tetragonal Ti₅Si₄(001) on top of wurtzite-stannite Cu₂MgSiSe₄(110) was studied in r²SCAN+rVV10, where its shortest nearest-neighbor distance across the interface equals 2.28 angstrom and its interface dipole barrier equals -0.88 eV.